{"compound": "NaAu3Co4O8", "space_group": "Imm2", "method": "r2SCAN", "remark": "doubtful: the cell and its end members may not have kept one structure", "ΔE_mix vs. P63/mmc AuCoO2 and P63/mmc NaCoO2 [meV per atom]": 47.30}
{"compound": "GaAl5As4Sb2", "space_group": "P2", "system": "neutral vacancy on the arsenic sublattice (site 1 of 3), simulation box of 24 atoms", "method": "r2SCAN", "mean outward NN displacement Δr around the defect [Å]": -0.141, "largest host-atom relaxation distance [Å]": 0.505}
{"compound": "Cs2BaThS4", "space_group": "P2/m", "system": "neutral vacancy on the barium sublattice, simulation box of 32 atoms", "method": "r2SCAN", "total spin magnetic moment of the cell [μB]": 2, "maximum local spin moment [μB]": 0.269}
{"compound": "PtPd2Ag6", "space_group": "C2/m", "system": "(100) surface, 12.7 Å film", "method": "HSE06", "electronic density of states near the Fermi level (within about 0.2 eV) [states/eV per atom]": 0.224}